AlIn₂Ga₃As₆ [Cm] / MACE-MPA-0 (machine-learned potential) / excess enthalpy over a mechanical mixture of Cm InGaAs₂ and Cm AlGaAs₂ 8.660 meV/atom